{"formula": "hexagonal BN", "case": "N–Al defect pair (N(B)–Al(B)), expt. lattice, Q = +2", "xc": "r²SCAN", "remark": "such values missed their lab check, which had only other elements", "initial-state B 1s BE shift vs. pristine bulk (one atom, 2.2 Å from defect center) [eV]": 2.21, "initial-state B 1s BE shift vs. pristine bulk (one atom, 2.3 Å from defect center) [eV]": 2.64, "B 1s binding-energy shift from the defect-free crystal in the initial-state approximation (average of 2 atoms 3.1 Å from the defect center) [eV]": 1.19, "initial-state B 1s BE shift vs. pristine bulk (one atom, 3.4 Å from defect center) [eV]": 1.02, "initial-state B 1s BE shift vs. pristine bulk (one atom at 3.7 Å from the defect center, lower-valued of 2 distinct environments there) [eV]": 2.44, "initial-state B 1s core-level binding energy shift relative to the pristine crystal for an atom 3.7 Å from the defect center (higher value of 2 inequivalent site types at that distance) [eV]": 2.54}